Calculated properties

When Ti2FeIrSb2 in I-42d is calculated with r2SCAN (remark: 52% if the elements aren't told apart), the share of the equilibrium shape on its main form of face is 32.3 %. We ran r2SCAN on TiNb3C4 in Cmmm (remark: 100% if the elements aren't told apart) and found that its share of the equilibrium shape on its main form of face is 65.6 %. When Fe8Ga in I4/mmm is calculated with r2SCAN (remark: 44% if the elements aren't told apart), the share of the equilibrium shape on its main form of face is 22 %. When Cu2AlS3 in Cc is calculated with r2SCAN+rVV10 (remark: 50% if the elements aren't told apart), the share of the equilibrium shape on its main form of face is 26 %. We ran r2SCAN+rVV10 on Ho5Sb4Se in I4/m (remark: 100% if the elements aren't told apart) and found that its share of the equilibrium shape on its main form of face is 66 %. We ran r2SCAN on Sc3Bi2Te in C2/m (remark: 100% if the elements aren't told apart) and found that its share of the equilibrium shape on its main form of face is 67 %. When NbFeAl in Cmcm is calculated with r2SCAN (remark: 32% if the elements aren't told apart), the share of the equilibrium shape on its main form of face is 25 %. We ran r2SCAN on Nb4W2Mo3 in P-3m1 (remark: 64% if the elements aren't told apart) and found that its share of the equilibrium shape on its main form of face is 34 %.